Simulation summary

According to r2SCAN meta-GGA, BiRu$_{2}$O$_{7}$ [I2$_{1}$2$_{1}$2$_{1}$] has a density ρ of 6.58 g/cc, an E$_{compound}$ − E$_{competing}$ phases of 94 meV atom⁻¹, a cohesive energy (E$_{coh}$) of 4.46 eV/atom and a DOS at the Fermi level of 0.17 per eV per atom.

At the r2SCAN meta-GGA level, Y$_{2}$TiN$_{2}$ [P4/nmm] shows a density ρ of 5.42 g/cc, an E$_{compound}$ − E$_{competing}$ phases of 59 meV atom⁻¹, a cohesive energy (E$_{coh}$) of 6.05 eV/atom and a DOS at the Fermi level of 0.36 per eV per atom.

According to r2SCAN meta-GGA, CaSc$_{2}$Si$_{2}$ [P2/c] has a density ρ of 2.82 g/cc, an E$_{compound}$ − E$_{competing}$ phases of 49 meV atom⁻¹, a cohesive energy (E$_{coh}$) of 4.59 eV/atom and a DOS at the Fermi level of 0.58 per eV per atom.

According to r2SCAN meta-GGA, TiSi2N4 [P4122] has a density ρ of 4.18 g/cc, an E$_{compound}$ − E$_{competing}$ phases of 252 meV atom⁻¹ and a cohesive energy (E$_{coh}$) of 5.91 eV/atom.

According to r2SCAN+rVV10, CuHgPCl [C2/m] has a density ρ of 6.04 g/cc and a cohesive energy (E$_{coh}$) of 2.78 eV/atom.

According to r2SCAN meta-GGA, InGe3N5 [P212121] has a density ρ of 5.55 g/cc, an E$_{compound}$ − E$_{competing}$ phases of 63 meV atom⁻¹ and a cohesive energy (E$_{coh}$) of 4.31 eV/atom.

At the r2SCAN meta-GGA level, Al4Si3 [P-4m2] shows a density ρ of 2.53 g/cc, an E$_{compound}$ − E$_{competing}$ phases of 30 meV atom⁻¹, a cohesive energy (E$_{coh}$) of 4.02 eV/atom and a DOS at the Fermi level of 0.21 per eV per atom.

According to r2SCAN+U, Cu$_{3}$NiO$_{6}$ [P2$_{1}$/m] has a density ρ of 5.55 g/cc, an E$_{compound}$ − E$_{competing}$ phases of 87 meV atom⁻¹ and a DOS at the Fermi level of 0.21 per eV per atom.

At the r2SCAN meta-GGA level, CuIn$_{2}$Ge$_{2}$N$_{5}$ [Pna2$_{1}$] shows a density ρ of 6.53 g/cc, an E$_{compound}$ − E$_{competing}$ phases of 64 meV atom⁻¹ and a cohesive energy (E$_{coh}$) of 4.09 eV/atom.

At the optB86b-vdW level, cadmium gallium telluride [R-3m] shows a density ρ of 5.68 g/cc, an E$_{compound}$ − E$_{competing}$ phases of 86 meV atom⁻¹ and a DOS at the Fermi level of 0.18 per eV per atom. In experiments on CdGa2Te4 (defect chalcopyrite, I-4), the density is 5.77 g/cm³.

At the r2SCAN meta-GGA level, SrMgIn$_{2}$O$_{5}$ [P2$_{1}$/m] shows a density ρ of 6.01 g/cc.

At the r2SCAN+rVV10 level, Zn$_{3}$In$_{4}$Te$_{9}$ [C2] shows a density ρ of 5.70 g/cc, an E$_{compound}$ − E$_{competing}$ phases of 9 meV atom⁻¹ and a cohesive energy (E$_{coh}$) of 2.86 eV/atom.

According to r2SCAN meta-GGA, Y3WN5 [R-3m] has a density ρ of 6.68 g/cc, an E$_{compound}$ − E$_{competing}$ phases of 96 meV atom⁻¹ and a cohesive energy (E$_{coh}$) of 6.37 eV/atom.

According to r2SCAN meta-GGA, Ba2NiAs2 [Ccce] has a density ρ of 5.66 g/cc, an E$_{compound}$ − E$_{competing}$ phases of 67 meV atom⁻¹, a cohesive energy (E$_{coh}$) of 3.89 eV/atom and a DOS at the Fermi level of 0.29 per eV per atom.

At the r2SCAN meta-GGA level, Be$_{3}$CrMo$_{2}$N$_{6}$ [Cm] shows a density ρ of 5.84 g/cc, an E$_{compound}$ − E$_{competing}$ phases of 73 meV atom⁻¹ and a cohesive energy (E$_{coh}$) of 5.42 eV/atom.

At the r2SCAN meta-GGA level, Mn2TiO6 [Pmn21] shows a density ρ of 4.66 g/cc, an E$_{compound}$ − E$_{competing}$ phases of 39 meV atom⁻¹ and a cohesive energy (E$_{coh}$) of 5.54 eV/atom.

According to r2SCAN meta-GGA, CaYTiNbO$_{6}$ [Cc] has a density ρ of 5.13 g/cc, an E$_{compound}$ − E$_{competing}$ phases of 109 meV atom⁻¹, a cohesive energy (E$_{coh}$) of 6.71 eV/atom and a DOS at the Fermi level of 0.20 per eV per atom.

At the r2SCAN meta-GGA level, HoPdAs [Pnma] shows a density ρ of 10.13 g/cc, an E$_{compound}$ − E$_{competing}$ phases of 3 meV atom⁻¹ and a DOS at the Fermi level of 0.02 per eV per atom.

According to r2SCAN meta-GGA, LiV$_{2}$S$_{4}$ [P-3m1] (without spin polarization) has a density ρ of 3.50 g/cc, a cohesive energy (E$_{coh}$) of 4.37 eV/atom and a DOS at the Fermi level of 0.699 per eV per atom.

At the r2SCAN+rVV10 level, GeAs$_{2}$S$_{5}$ [Pba2] shows a density ρ of 3.31 g/cc, an E$_{compound}$ − E$_{competing}$ phases of 56 meV atom⁻¹ and a cohesive energy (E$_{coh}$) of 3.40 eV/atom.

At the r2SCAN meta-GGA level, AuGeN [C2/m] shows a density ρ of 10.35 g/cc, an E$_{compound}$ − E$_{competing}$ phases of 58 meV atom⁻¹, a cohesive energy (E$_{coh}$) of 4.07 eV/atom and a DOS at the Fermi level of 0.13 per eV per atom.

At the r2SCAN meta-GGA level, BaAg4O3 [Pbcm] shows a density ρ of 7.07 g/cc, an E$_{compound}$ − E$_{competing}$ phases of 29 meV atom⁻¹ and a cohesive energy (E$_{coh}$) of 3.60 eV/atom.

According to r2SCAN+rVV10, ScAs$_{3}$S$_{6}$ [P2$_{1}$/m] has a density ρ of 3.38 g/cc, an E$_{compound}$ − E$_{competing}$ phases of 110 meV atom⁻¹ and a cohesive energy (E$_{coh}$) of 3.76 eV/atom.

At the r2SCAN meta-GGA level, Sc$_{4}$MnRh$_{6}$Si$_{6}$ [Im-3m] shows a density ρ of 6.47 g/cc, an E$_{compound}$ − E$_{competing}$ phases of 52 meV atom⁻¹, a cohesive energy (E$_{coh}$) of 5.72 eV/atom and a DOS at the Fermi level of 0.42 per eV per atom.

At the r2SCAN meta-GGA level, Pb2FeRuO6 [C2/m] shows a density ρ of 9.02 g/cc, an E$_{compound}$ − E$_{competing}$ phases of 48 meV atom⁻¹ and a cohesive energy (E$_{coh}$) of 4.67 eV/atom.

According to r2SCAN+rVV10, Ni$_{2}$ZnAs$_{2}$ [R3m] has a density ρ of 7.51 g/cc, an E$_{compound}$ − E$_{competing}$ phases of 104 meV atom⁻¹, a cohesive energy (E$_{coh}$) of 3.71 eV/atom and a DOS at the Fermi level of 0.53 per eV per atom.

At the r2SCAN+rVV10 level, MgGe$_{2}$Bi$_{2}$ [Pm] shows a density ρ of 7.02 g/cc, an E$_{compound}$ − E$_{competing}$ phases of 65 meV atom⁻¹, a cohesive energy (E$_{coh}$) of 3.05 eV/atom and a DOS at the Fermi level of 0.08 per eV per atom.

At the r2SCAN meta-GGA level, Mg2NbN3 [I4/m] shows a density ρ of 3.22 g/cc, an E$_{compound}$ − E$_{competing}$ phases of 169 meV atom⁻¹ and a cohesive energy (E$_{coh}$) of 5.11 eV/atom.

At the r2SCAN meta-GGA level, Sc$_{8}$O$_{7}$ [P2/c] shows a density ρ of 4.42 g/cc, a cohesive energy (E$_{coh}$) of 6.40 eV/atom and a DOS at the Fermi level of 0.473 per eV per atom.

At the r2SCAN+rVV10 level, Ga2Sn2O5 [Cccm] shows a density ρ of 5.53 g/cc, an E$_{compound}$ − E$_{competing}$ phases of 107 meV atom⁻¹ and a cohesive energy (E$_{coh}$) of 4.76 eV/atom.

At the r2SCAN meta-GGA level, FePdPt [I4mm] shows a density ρ of 13.87 g/cc, an E$_{compound}$ − E$_{competing}$ phases of 10 meV atom⁻¹, a cohesive energy (E$_{coh}$) of 5.06 eV/atom and a DOS at the Fermi level of 0.58 per eV per atom.

At the r2SCAN meta-GGA level, BaIr2 [P4332] shows a density ρ of 11.30 g/cc, a cohesive energy (E$_{coh}$) of 5.79 eV/atom and a DOS at the Fermi level of 0.551 per eV per atom.